{"formula": "the aqueous cleavage of the Sc-N bond of Sc(OH)F(H2O)-NHSc(OH)2(H2O) (a cluster model of ScN) by HF", "case": "3 further explicit waters, etchant at 1 mol/L, a path on which the metal first binds the new group", "xc": "LC-ωPBE-D3(BJ)/SMD//B3LYP-D4", "remark": "this method missed its lab check; the metal has fewer neighbors than in many solids, so may react far more easily than its film; the metal may hold too few waters; ωB97M-V's barriers on metals are below measured ones; forms with a further bridge, which can be much lower, were left out", "Gibbs free energy barrier at 25 °C (largest rise from the reactants or any preceding minimum) [kJ mol⁻¹]": 42.7, "lg(k/s⁻¹) per bond from Eyring theory at 25 °C and c(etchant) = 1 mol/L": 5.3}
{"formula": "WC", "sg": "P-6m2, hexagonal", "case": "Zn solute, rich limits set by the pure elements or spontaneous vacancies, ignoring other compounds", "xc": "RPBE on r2SCAN geometries", "remark": "not checked against measurements", "equilibrium activation energy for diffusion by the interstitial mechanism, relative to its most stable site (W-rich limit) [eV]": 5.60, "equilibrium activation energy for diffusion by the interstitial mechanism, relative to its most stable site (C-rich limit) [eV]": 6.01}
{"formula": "clean GaAs(001)-c(4×4)α surface", "case": "reaction H2O(g) → OH* + H* (dissociative adsorption; OH goes to the Ga atom and H to the As atom) at the two atoms of one dimer (bare Ga and bare As), the dimer is the middle one of its block, 1.28 nm² cell", "xc": "rev-vdW-DF2//r2SCAN+rVV10", "remark": "r2SCAN+rVV10 missed its lab check on barriers", "transition-state energy relative to the adsorbed state [eV]": 1.30, "energy of the transition state above the separated reactants [eV]": 0.75, "activation energy of the reverse reaction [eV]": 0.87}
{"formula": "amorphous In-Ga-Zn oxide (In:Ga:Zn = 1:2:1)", "case": "Ga atom (bonded to 4 O; 2.92 Å from the defect) at interstitial H (charge +1; as a hydroxyl; nearest metals Zn at 2.3 Å, In at 2.4 Å, Ga at 2.6 Å, In at 2.6 Å and Ga at 2.8 Å)", "xc": "r²SCAN", "remark": "not checked against measurements; a learned potential made the glass; without the cell's charged background, about 0.2 eV higher per unit of positive charge; with the core hole its sign may differ", "initial-state Ga 1s core-level binding energy shift relative to the Ga average in the defect-free film [eV]": -0.22, "ΔE_B(Ga 1s, initial state) with respect to the same site in the defect-free cell [eV]": 0.09}
{"formula": "initially clean anatase TiO2(001) after adsorption of 7.0 HBr/nm²", "case": "1.28 nm² cell", "xc": "r2SCAN+rVV10", "remark": "a rebuilt layer, which a real surface needn't reach; the starting surface has a lower form", "mean net atomic charge (Bader) before modification, surface Ti that gains 1 added Br neighbours [e]": 2.29, "post-modification mean Bader charge of surface Ti bound to 1 added Br [e]": 2.29, "initial mean bond distance to back-bonded O neighbors, intact bonds, for surface Ti that takes up 1 added Br [Å]": 1.961, "mean bond distance from surface Ti carrying 1 added Br to its back-bonded O neighbors, intact bonds, after modification [Å]": 1.918}
{"formula": "gaseous CF3CF2CHF2", "case": "name: 1,1,1,2,2,3,3-heptafluoropropane", "xc": "binary-encounter-Bethe (BEB) theory on G0W0 levels//ωB97X-D3(BJ)", "remark": "this method missed its lab check", "peak total electron-impact ionisation cross-section [Å²]": 12.6}
{"formula": "short-circuited TiN(111)/Hf0.5Zr0.5O2(001)/TiN(111) capacitor with a polar Pca2_1 film and Ti-terminated electrodes", "case": "8 cation planes thick, ordered alloy, rock-salt TiN strained to fit the film, single domain, polarization counted from cubic fluorite, with Ge in place of all the outermost cations at its top interface, polarized away from the top interface", "xc": "PBEsol on r2SCAN+rVV10 geometries", "remark": "the same calculation in HSE06 missed its lab check; an interface reacted; the film became distorted at an interface", "n-type SBH (polarization away from the interface) [eV]": 2.09, "E_C − E_F at the interface that the polarisation points towards [eV]": 0.39, "hole injection barrier at the electrode from which the polarization points away [eV]": 1.98, "φ_Bp at the interface where P points from the film into the electrode [eV]": 3.68}
{"formula": "Si DB with three C nearest neighbours near the interface of SiO2/4H-SiC, polar faces", "case": "0.8 Å into the 4H-SiC from interface 1, the Si face, (0001), of 4H-SiC against SiO2, total charge 0, reaction: among the atoms of Si-H + H2S, a step that breaks Si-H and S-H and forms Si-H, Si-S and O-H", "xc": "RPBE", "remark": "one path at one site in one model; not checked against measurements", "initial-state energy E_IS referenced to the isolated neutral passivated dangling bond and H2S(g) [eV]": 1.71, "energy of the final configuration relative to an isolated uncharged passivated centre and one H2S molecule in vacuum [eV]": 2.48}
{"formula": "H interstitial in an amorphous Sn-Zn mixed oxide (Sn:Zn = 1:1 by moles of metal)", "case": "mean over sites", "xc": "DD-PBE0 + transition-state theory with r2SCAN prefactors", "remark": "a learned potential made the glass; not checked against measurements", "log10(rate/s⁻¹) at T = 100 °C, Grotthuss-type proton hop from O to O with the lowest barrier, charge +1": 4.9, "log10(rate/s⁻¹) at T = 250 °C, Grotthuss-type proton hop from O to O with the lowest barrier, charge +1": 7.2, "log10(rate/s⁻¹) at T = 400 °C, Grotthuss-type proton hop from O to O with the lowest barrier, charge +1": 8.5}
{"formula": "Ni2Al3", "sg": "P-3m1", "case": "Sn migration by the vacancy mechanism, starting from Sn on Ni's site and a vacancy of Ni, whose lowest pair has Sn moved to Al's site", "xc": "r²SCAN", "μ(Sn) at the transition state [μB]": 0, "saddle-point relaxation volume [Å^3]": 17.4, "shortest Sn-Ni interatomic distance at the saddle point [Å]": 2.67, "shortest Sn-Al interatomic distance at the saddle point [Å]": 2.77}
{"formula": "reaction of TiF4 with PH3 to form Ti(PH2)F3 and HF in the gas phase", "xc": "ωB97M-V//ωB97X-D3(BJ)", "remark": "this method missed its lab check on transition metals' reaction enthalpies", "enthalpy of reaction at 298 K [kJ mol⁻¹]": 149.1, "reaction free energy ΔG at 100 °C and 1 bar [kJ mol⁻¹]": 141.5, "reaction free energy ΔG at 200 °C and 1 bar [kJ mol⁻¹]": 139.4, "reaction free energy ΔG at 300 °C and 1 bar [kJ mol⁻¹]": 137.0, "reaction free energy ΔG at 400 °C and 1 bar [kJ mol⁻¹]": 134.5}
{"formula": "bare Co(0001)", "case": "surface Co atom (bonded to 9 Co, and to O of the adsorbate; 0.1 Å above the adsorbate-free surface's top heavy atom; one of 2 alike) beside intact adsorbed tBuCOOH, coverage 1.19 per nm²", "xc": "PBEsol ΔSCF on r2SCAN+rVV10 geometries", "remark": "its lab check passed, but had no case like this; its calibration, in a metal, may not carry over; about the mean of a spin-split line", "binding energy of the Co 2p3/2 photoemission line (zero at the Fermi level, calibrated using one measured line) [eV]": 778.11}
{"formula": "interstitial hydrogen in amorphous indium gallium zinc oxide (In:Ga:Zn = 1:3:6)", "case": "154-atom sample no. 3, Fermi level at the conduction band minimum, against ½H2", "xc": "HSE06", "remark": "a learned potential made the glass; not checked against measurements; includes a lasting rearrangement of the glass", "formation energy at the energetically preferred site for a hydroxyl beside a pair of trapped electrons, net charge -1 [eV]": 0.44}
{"formula": "reaction Cu(hfac)2* → Cu(hfac)* + hfac* on Al-terminated θ-CuAl2(001) precovered with 1.6 CH3CH(CH2)CH3 per nm²", "case": "1.83 nm² cell, hfac: hexafluoroacetylacetonate", "xc": "RPBE//rev-vdW-DF2", "remark": "the layer has a lower arrangement that the search missed; the saddle has no imaginary mode on a rigid slab; the surface itself rearranges; the top lies below the separated reactants or products", "transition-state energy referenced to the vapour-phase reactant [eV]": -2.16, "transition-state destabilisation relative to the clean surface, both energies referenced to the gas (positive = less stable) [eV]": 0.83}
{"formula": "SiFCH3* decomposition to SiCH3* + F* on the Si termination of C49-TiSi2(021) in the a < c < b cell setting", "xc": "harmonic transition-state theory on r2SCAN+rVV10//rev-vdW-DF2", "remark": "the same calculation in rev-vdW-DF2 missed its lab check on barriers", "log10 of the rate constant of the forward reaction in s⁻¹ at 200 °C": 4.9, "log10 of the rate constant of the forward reaction in s⁻¹ at 300 °C": 6.3, "log10 of the rate constant of the forward reaction in s⁻¹ at 400 °C": 7.2, "lg(k_rev/s⁻¹) at 300 °C, site-normalised, unit coverages": 4.3}
{"formula": "α-Al2O3", "case": "N_O–Zr_Al complex, charge 0, atom: Zr with 1 N at 1.91 Å and 5 O at 2.01 to 2.24 Å, part of the defect", "xc": "r²SCAN", "ground-state q_Bader(Zr) [e]": 2.51}
{"formula": "reaction SiH2I2* → SiHI2* + H* on Si-terminated IrSi(011) (axes b < a < c) precovered with 4.4 PF3 per nm²", "case": "1.57 nm² cell", "xc": "r2SCAN+rVV10//rev-vdW-DF2", "remark": "the same calculation in rev-vdW-DF2 missed its lab check on clean surfaces' barriers; the barrier may be too low, as DFT didn't follow the whole path", "activation barrier relative to the adsorbed reactant [eV]": 1.39, "transition-state energy referenced to the vapour-phase reactant [eV]": 0.97}
{"formula": "HfZrO4", "sg": "Pc", "case": "Ti on Hf's site next to Y on Zr's site, polar orthorhombic phase, Hf and Zr in alternate (001) planes, charge 0, spin 1/2, about C1 symmetry, nucleus: Y with 8 O at 2.16 to 3.02 Å, part of the defect, 2.38 Å from the atom with the most spin", "xc": "r2SCAN on HSE06 geometries", "remark": "hardly checked against measurements for such a metal; a lower, rearranged state exists; the isotropic part lacks core polarization", "⁸⁹Y isotropic hyperfine coupling constant [MHz]": 0.76, "A_dip(⁸⁹Y) (A∥ = A_iso + 2A_dip) [MHz]": -0.47}
{"formula": "Si2N2O", "case": "PKA on the N sublattice, sinoite structure, axes c < b < a, bonded to 3 Si, 200-atom cell at 0 K, kicked along [-0.36 -1 0.1], 69° from pointing at a bonded neighbour, on a line that passes 0.2 Å from the O atom 4.1 Å ahead", "xc": "r2SCAN molecular dynamics", "remark": "this method missed its lab check in oxides", "minimum recoil energy to leave any persistent lattice defect [eV]": 16.4, "E_d (Frenkel defect, not necessarily of the primary knock-on atom) [eV]": 16.4}
{"formula": "a-In–Ga–Zn–O with cation ratio In:Ga:Zn = 3:2:1", "case": "interstitial H (charge +1)", "xc": "r²SCAN", "remark": "not checked against measurements; a learned potential made the glass; with the core hole its sign may differ; some sites include a lasting rearrangement of the glass", "O 1s initial-state core-level shift, 1σ across 32 sites, per-site mean over non-hydroxyl O within 4 Å of the defect, relative to the same atoms without the defect [eV]": 0.06}
{"formula": "Ge dangling bond bonded to two Si atoms and one Ge atom near the interface between SiO2 and fully relaxed Si0.25Ge0.75(001)", "case": "1.4 Å into the Si0.25Ge0.75 from interface 1, total charge 0, reaction: Ge• + NH3 → Ge-NH2 + H", "xc": "r2SCAN+rVV10", "remark": "one path at one site in one model; the released atom ends up bonded, not free; an end point may not be fully relaxed; the path dips below its start; not checked against measurements", "ΔE‡ (forward) [eV]": 1.55}
{"formula": "tetragonal SrTiO3", "sg": "I4/mcm", "case": "Ni on Ti's site, charge -2, spin 1, about C4h symmetry, nucleus: Ti with 6 O at 1.82 to 2.05 Å, 3.85 Å from the atom with the most spin, mean of 6 alike", "xc": "r2SCAN on HSE06 geometries", "remark": "not checked against measurements; some of the distortion may be the host's own", "quadrupole coupling constant eQV_zz/h for titanium-47 [MHz]": -15.0}
{"formula": "Mo3Si", "sg": "Pm-3n, cubic", "case": "vacancy-assisted Pd migration, on Mo's site, paired with a vacancy of Mo", "xc": "optB86b-vdW on r2SCAN geometries", "remark": "not checked against measurements", "impurity–vacancy binding energy (positive if attractive) [eV]": 1.14}
{"formula": "β-Si3N4(0001) surface with 6.0 NH2/nm² and 6.0 NH/nm²", "case": "reaction N-H* + Al(OMe)3 → N-Al(OMe)2* + MeOH (first ligand exchange), 1.50 nm² cell", "xc": "r2SCAN+rVV10", "post-reaction bond distance R(Al-N) of the newly formed bond [Å]": 1.83}
{"formula": "polar Pca2₁ HfO2 with cation-site fractions of 6.25% Sr and 12.5% Nb", "case": "stress-free, one quasi-random Hf26Nb4Sr2O64 cell, uniform polarization reversal with oxygen crossing the cation planes, through Pbcm", "xc": "r2SCAN+rVV10", "remark": "this method missed its lab check; real films switch at far lower fields", "forward intrinsic coercive field (maximum-slope estimate from the switching path) [MV/cm]": 14.6, "E_c,int from the path's maximum slope, backward direction [MV/cm]": 16.0}
{"formula": "wurtzite AlN", "case": "Hf_Al–Si_Al complex, charge +1, spin 1/2, about C1 symmetry, nucleus: Si with 4 N at 1.73 to 1.78 Å, part of the defect, 3.25 Å from the atom with the most spin", "xc": "HSE06", "remark": "sensitive to the k-mesh; the isotropic part lacks core polarization", "isotropic part of the ²⁹Si hyperfine tensor [MHz]": -76.1, "A_dip(²⁹Si) (A∥ = A_iso + 2A_dip) [MHz]": -2.90}
{"formula": "TaN", "sg": "P-6m2, hexagonal", "case": "Ga_Ta, rich limits set by the pure elements or spontaneous vacancies, ignoring other compounds", "xc": "RPBE on r2SCAN geometries", "remark": "not checked against measurements", "Ga impurity formation energy in the Ta-rich limit, referenced to bulk Ga [eV]": 3.79, "Ga impurity formation energy in the N-rich limit, referenced to bulk Ga [eV]": 1.90}
{"formula": "monoclinic ZrO2", "case": "C_i, net spin 1 μB at charge +3 and 0 μB at charge +2, in a metastable form at charge +3", "xc": "HSE06", "remark": "one charge is never the lowest (negative U)", "total mass-weighted distortion ΔQ (+3/+2) [amu^½ Å]": 2.23, "maximum atomic displacement between charge states +3 and +2 [Å]": 0.18}
{"formula": "amorphous Ga-Zn mixed oxide with a molar Ga-to-Zn ratio of 1:1", "case": "Zn atom (bonded to 4 O; 3.92 Å from the defect) at an O vacancy with one H 2.4 Å away (charge -1; as H on metal; the missing O was bonded to 1 Ga and 2 Zn; the metals nearest to the vacant site are Ga at 1.4 Å, Zn at 1.6 Å, Zn at 1.7 Å, Ga at 3.3 Å and Ga at 3.4 Å)", "xc": "r²SCAN", "remark": "not checked against measurements; a learned potential made the glass; metals trap two of the electrons; without the cell's charged background, about 0.2 eV higher per unit of positive charge; with the core hole its sign may differ", "initial-state Zn 1s core-level binding energy shift relative to the Zn average in the defect-free film [eV]": 0.12, "ΔE_B(Zn 1s, initial state) with respect to the same site in the defect-free cell [eV]": 0.02}
{"formula": "MoC", "sg": "P-6m2", "case": "dissolved Re, rich limits set by the pure elements or spontaneous vacancies, ignoring other compounds", "xc": "r²SCAN", "remark": "not checked against measurements", "equilibrium activation energy for diffusion by the interstitial mechanism, relative to its most stable site (Mo-rich limit) [eV]": 11.59, "equilibrium activation energy for diffusion by the interstitial mechanism, relative to its most stable site (C-rich limit) [eV]": 12.02}
{"formula": "SiO2(101) (α-cristobalite, 4.9 single silanols/nm²)", "case": "band of the Si-O stretch of OH bonded to Hf and Si (one mode per cell) at the reacting site before the step O-HfI3* + H2O → O-HfI2(OH)* + HI (earlier: HfI4 binds at O-H and loses I as HI), 1.6 nm² cell", "xc": "r2SCAN+rVV10", "remark": "not checked against measurements; less sure, as it couples to atoms that were held", "surface-normal component of the infrared intensity per cell [km/mol]": 43}
{"formula": "a-In–Ga–Zn–O with cation ratio In:Ga:Zn = 1:4:1", "case": "Ga atom (bonded to 5 O; 3.01 Å from the defect) at an O vacancy holding two H (charge 0; as two H on metals; the missing O was bonded to 3 Ga and 1 Zn; nearest metals Ga at 1.7 Å, Ga at 2.0 Å, Ga at 2.4 Å, Zn at 2.7 Å and Ga at 3.5 Å)", "xc": "LAK on r2SCAN geometries", "remark": "such values missed their lab check; a learned potential made the glass", "⁷¹Ga quadrupolar coupling constant C_Q [MHz]": 12.5}